Simulation summary

* gas-phase dissociation TaF5(PH3)⁻ → TaF4(PH3)⁻ (as loosely held pieces) + F: ωB97M-V//ωB97X-D3(BJ) (remark: not checked against measurements) ΔE of dissociation at 0 K 5.32 eV
* Al on Pt's site in a stack of amorphous HfO2 between Pt(111) electrodes, in the interfacial atomic layer of the electrode at interface 1, 1 O and 9 Pt nearest neighbours, areal density 9.9×10¹³ cm⁻²: PBEsol (remark: one site in one model) charge state of the Al atom by Bader charge partitioning 2.21 e
* gallium phosphide (GaP) [F4̄3m], Cd substituting for Ga at the (111) coherent twin boundary, rotational twin, -1 charge state, energy zero at its bulk site on the lower-energy side of the polar interface: r2SCAN (VASP) (remark: not checked against measurements; uncertain by about 0.005 eV from the potential step across the fault) site energy at 1.2 Å from the fault center toward the anion face (hexagonal stacking) -0.029 eV, site energy ΔE in a cubic stacking environment, 2.0 Å from the centre of the planar defect towards the cation-terminated face -0.009 eV, site energy E_site in cubic (ABC) stacking at a distance of 4.3 Å from the central plane of the fault in the anion-face direction 0.006 eV, site energy ΔE in a cubic stacking environment, 5.1 Å from the centre of the planar defect towards the cation-terminated face 0.002 eV, site energy E_site in cubic (ABC) stacking at a distance of 7.5 Å from the central plane of the fault in the anion-face direction 0.003 eV
* hydroxylated (101) surface of α-cristobalite SiO₂, 4.9 OH nm⁻², all single silanols, reaction O-SiH2(NEt2)* + O → O-SiH(NEt2)* + OH (hydrogen abstraction by a radical; following O-H* + SiH2(NEt2)2 → O-SiH2(NEt2)* + HNEt2; the grafted Si is bonded to one O of the surface), 1.63 nm² surface cell: ωB97M-V//r2SCAN+rVV10 (remark: not checked against measurements; a lower path may exist; a spin crossing wasn't calculated; the path was followed in a higher electronic state; the saddle may be that of another motion) activation barrier relative to the adsorbed state 0.00 eV, transition-state energy relative to the separated reactants -0.13 eV, reverse barrier from the adsorbed products 6.37 eV, ΔE‡_overall, largest rise from any state to a subsequent one, desorption step included 6.21 eV
* isolated slab with 2 metal-atom layers built from bulk antipolar Pbca ZrO₂ in the (211) orientation, indexed with a = 10.1 Å, b = 5.3 Å, c = 5.1 Å, no adsorbates: one-shot HSE06 on r2SCAN+rVV10 orbitals and geometries (remark: not checked against measurements) total energy of the corresponding bulk phase relative to the bulk m-phase (P21/c) 54.5 meV per cation
* InGaZnO₄ in a low-density amorphous state at 5.24 g/cm³, O atom (neighbours In at 2.09 Å (which has 4 O), In at 2.20 Å (6 O), In at 2.28 Å (5 O), In at 2.33 Å (6 O); 3.49 Å from the defect) at an O vacancy (charge +1; the missing O was bonded to 1 In, 1 Ga and 1 Zn; nearest metals Ga at 1.7 Å, In at 2.2 Å, Zn at 3.0 Å, Zn at 3.4 Å and Zn at 3.8 Å): LAK on r2SCAN geometries (remark: not checked against measurements; a learned potential made the glass; this form is never the stable one in HSE06) A_iso(¹⁷O) -24.4 MHz, principal ¹⁷O HFCC (smallest in magnitude) -13.7 MHz, principal value of A(¹⁷O) with the second-largest magnitude -13.9 MHz, ¹⁷O hyperfine tensor eigenvalue of greatest magnitude -45.6 MHz
* gaseous SiCl(OEt), name: chloro(ethoxo)silicon: ωB97M-V//ωB97X-D3(BJ) (remark: not checked against measurements) vertical IE 9.69 eV, adiabatic IP 9.02 eV, EA_ad 0.32 eV, vertical detachment energy of the anion 0.77 eV
* SF₆ on β-Si₃N₄(0001) with surface coverages of 6.0 OH/nm² and 6.0 NH/nm², adsorbed as the whole molecule, 0.67 per square nanometre: ωB97M-V//r2SCAN+rVV10 (remark: not checked against measurements; the surface is metastable, as it has a lower form) adsorption energy E_ads (negative = exothermic) -0.29 eV
* the gas-phase dissociative ionization e⁻ + Se(CF3) → Se⁺ + CF3 + 2 e⁻: B2GP-PLYP-D3(BJ)//ωB97X-D3(BJ) (remark: not checked against measurements) thermochemical threshold at 0 K 12.15 eV
* F⁻ attack on Si(SiH₃)₃–H (molecular model of silicon) in water with rupture of the Si–H bond, with 3 extra water molecules treated explicitly, 1 mol L⁻¹ etchant, direct pathway involving no adduct: LC-ωPBE-D3(BJ)/SMD//B3LYP-D4 (remark: this method missed its lab check) effective activation Gibbs energy at 25 °C (maximum rise above the lowest preceding minimum, reactants included) 137.1 kJ/mol, lg(k/s⁻¹) per bond from Eyring theory at 25 °C and c(etchant) = 1 mol/L -11.2
* Al at the (101̄2)[12̄10] symmetric tilt boundary in hexagonal close-packed Ru, substituted for Ru, areal solute concentration 5.84 atoms/nm²: PBEsol + Landauer transport (remark: the same calculation in r2SCAN missed its lab check on pure metals' clean boundaries; may not be converged) solute contribution to the specific grain boundary resistance 0.169 fΩ m², AR 0.714 fΩ m², mean electron reflectance 55.3 %, area-normalized Landauer conductance 0.7749 ×10¹⁵ S/m²
* wurtzite AlN, hafnium-for-aluminum substitution: DD-RSH-CAM minimum Hf–N interatomic distance in charge state +1 2.03 Å, off-center displacement of Hf (charge state +1) 0.07 Å, minimum Hf–N interatomic distance in charge state 0 2.03 Å, off-center displacement of Hf (charge state 0) 0.16 Å, minimum Hf–N interatomic distance in charge state -1 2.11 Å, off-center displacement of Hf (charge state -1) 0.37 Å